{"compound": "gate stack of 3.2 nm HfO2 on 1.6 nm SiO2 with isolated Zr dopants in the HfO2", "method": "PBEsol", "equivalent oxide thickness [nm]": 2.32}